Computed values

Task: estimate the r²SCAN+SOC result for La2Pt3Sn (No. 194).
Answer: density of states within about 0.4 eV of the Fermi level 0.655 states/eV per atom

Task: estimate the DFT-r2SCAN result for neutral Ta on the Pt site (TaPt) (site 2 of 3) in TaRh6Pt5 (No. 65) (36-atom host supercell).
Answer: mean outward shift of the defect site's first shell of neighbours -0.018 Å and largest shift of a host atom 0.089 Å

Q: What does DFT-r2SCAN give for a (100)-oriented Ti6MoCu surface (No. 139) (6.4-Å-thick slab)?
A: The calculated band gap is 0.00 eV.

Q: What does DFT-HSE06 give for a neutral missing O atom (VO) in gillardite (H6Cu3NiO6Cl2) (36-atom simulation cell, with respect to the elemental phases)?
A: The defect formation energy is 4.49 eV.

Task: estimate the BEEF-vdW result for Hf3ZrO (No. 221).
Answer: energy of formation -1.04 eV/atom

Task: estimate the DFT-r2SCAN result for the (001) surface of K3WS4 (I-43m) (15.2 Å film).
Answer: density of states within about 0.2 eV of the Fermi level 0.743 states/eV per atom

Task: estimate the r²SCAN+rVV10 result for a (001)-oriented Cr2Rh3Pt4 surface (No. 12) (15.3-Å-thick slab) (remark: not the ground state; doubtful).
Answer: net moment 0.34 μB/atom

Task: estimate the DFT-HSE06 result for an In atom occupying an Ag lattice site (InAg) (10-fold site) in SrAg8Ga4 (No. 2) (1 in every 16 substituted).
Answer: substitution energy 0.22 eV